Compound & Space group & System & Method & Remark & Result \\
\hline
HfZrS2Te2 & Pm, monoclinic & neutral zirconium-on-hafnium antisite (Zr_Hf) (site 2 of 2), 24-atom simulation cell & PBE+D3(BJ) & - & electronic DOS in a window of about ±0.4 eV centered on the Fermi energy 0.217 states/eV per atom \\
TlGaGe2Te2 & R3m & sheet, 2 layers & r2SCAN+rVV10 & doubtful & E_vac − EF 5.25 eV \\
CoCuGeSi(010) & Pmc21, orthorhombic & 5.7 Å thick film & PBEsol & - & E_surf 1.69 J/m² \\
zinc-blende FeN & F-43m & (110) surface, 10.5 Å film & revPBE & doubtful & electronic DOS in a window of about ±0.2 eV centered on the Fermi energy 0.821 states/eV per atom \\